Simulation summary

1. Sc2O [I41/amd, no. 141]: linear response in r2SCAN λ_e-ph 0.27